DFT results

Calculations on PdAuPb4 in I422 with TPSS (remark: doubtful: it includes the strain energy of another functional's geometry) yield a PdPb2–AuPb2 mixing energy (I4/mcm endmembers as reference) of 10.37 meV atom⁻¹.